With r²SCAN, we obtain for LiBaAsP6 in P-1 a net magnetic moment of 0.0 μB/atom.
Calculations on Cs2MnO3 in Cmcm, No. 63 with r2SCAN+U yield a net magnetic moment of 0.0 μB/atom.